[harmonic transition-state theory on RPBE//rev-vdW-DF2] reaction Ru(C2H4)Cp(CO)2* → RuCp(CO)2* + C2H4* on Ru(0001) (remark: the barrier may be far too high, as the path may not begin at the reactant's lowest pose): 200 °C forward rate constant, log10(k/s⁻¹) = 1.2, 300 °C forward rate constant, log10(k/s⁻¹) = 3.2, 400 °C forward rate constant, log10(k/s⁻¹) = 4.5, log₁₀(k_−1/s⁻¹), reverse step, per site with θ = 1 for each reacting adsorbate, T = 300 °C = -0.4
[harmonic transition-state theory on optB88-vdW//rev-vdW-DF2] the reaction AlH2F* → AlH2* + F* on Mo(110) (remark: the same calculation in rev-vdW-DF2 missed its lab check on barriers): 200 °C forward rate constant, log10(k/s⁻¹) = 2.2, 300 °C forward rate constant, log10(k/s⁻¹) = 4.0, 400 °C forward rate constant, log10(k/s⁻¹) = 5.3, log₁₀(k_−1/s⁻¹), reverse step, per site with θ = 1 for each reacting adsorbate, T = 300 °C = 10.3, log10 of the reactive uptake coefficient per gas-surface collision at T = 300 °C = 0.0
[harmonic transition-state theory on r²SCAN+rVV10//rev-vdW-DF2] the reaction acac* + NH3* → Hacac* + NH2* on Rh(111), Hacac: acetylacetone (enol), acac: acetylacetonate (remark: the same calculation in rev-vdW-DF2 missed its lab check on barriers; the slab's lower magnetic state isn't used): log10 k_fwd (s⁻¹ per site, unit coverages) at 200 °C = 2.7, log10 k_fwd (s⁻¹ per site, unit coverages) at 300 °C = 4.4, log10 k_fwd (s⁻¹ per site, unit coverages) at 400 °C = 5.5, log₁₀(k_−1/s⁻¹), reverse step, per site with θ = 1 for each reacting adsorbate, T = 300 °C = 7.6